DFT results

Tc4Co11Ge5 (R-3m) by DFT-r2SCAN -> magnetic moment 1.16 μB/atom
MnFe2O4 (Imma) by r²SCAN+U -> magnetic moment 0.71 μB/atom; vs observed: MnFe2O4 (spinel, Fd-3m): saturation moment per atom 0.643 μB (0 K)
CoTcTi$_{2}$ (Fm$\bar{3}$m) by DFT-r2SCAN -> magnetic moment 0.00 μB/atom
CuNi3O6 (P1) by DFT-r2SCAN (remark: the magnetic order is undecided) -> magnetic moment 0.10 μB/atom
beta-VTeO$_{4}$ by r²SCAN+U (remark: the magnetic order is undecided) -> magnetic moment 0.17 μB/atom
Cs2MnSn3O8 (R3m) by DFT-HSE06 -> magnetic moment 0.00 μB/atom
Ir$_{8}$Ni$_{3}$ (C2/m) by DFT-r2SCAN (remark: the magnetic order is undecided) -> magnetic moment 0.26 μB/atom
antifluorite magnesium germanide (Fm$\bar{3}$m) by DFT-r2SCAN -> magnetic moment 0.00 μB/atom
Ag$_{3}$PTe$_{4}$ (Pmn2$_{1}$) by r²SCAN+rVV10 -> magnetic moment 0.00 μB/atom
Cr$_{8}$O$_{21}$ (P$\bar{1}$) by r²SCAN+U -> magnetic moment 0.00 μB/atom
NbFeB2 (Pnma) by DFT-r2SCAN -> magnetic moment 0.00 μB/atom
defect chalcopyrite HgGa2Se4 (I-4) by DFT-r2SCAN -> magnetic moment 0.00 μB/atom
magnesium phosphide (P$\bar{3}$m1) by DFT-r2SCAN -> magnetic moment 0.00 μB/atom
GaNiLa$_{2}$ (P2$_{1}$/m) by r²SCAN+rVV10 -> magnetic moment 0.00 μB/atom
MnRh$_{2}$Sb (I4/mmm) by DFT-r2SCAN -> magnetic moment 1.12 μB/atom
La$_{4}$N$_{2}$Cl (R$\bar{3}$m) by r²SCAN+rVV10 -> magnetic moment 0.00 μB/atom
Ba4ZnSi3 (Amm2) by DFT-r2SCAN -> magnetic moment 0.00 μB/atom
ZnRhHf (Pnma) by DFT-r2SCAN -> magnetic moment 0.00 μB/atom
CdHg$_{3}$S$_{4}$ (P$\bar{4}$3m) by r²SCAN+rVV10 -> magnetic moment 0.00 μB/atom
VNiAs (Pnma) by DFT-r2SCAN -> magnetic moment 0.00 μB/atom
NiTi$_{2}$ (I4/mmm) by DFT-r2SCAN -> magnetic moment 0.00 μB/atom
Ni$_{2}$Te$_{3}$O$_{8}$ (C2/c) by r²SCAN+U -> magnetic moment 0.00 μB/atom
TiNdGe (P4/nmm) by DFT-PBEsol (remark: 4f moments left out; the magnetic order is undecided) -> magnetic moment 0.03 μB/atom
Cs2NaTlF6 (Fm-3m) by DFT-r2SCAN -> magnetic moment 0.00 μB/atom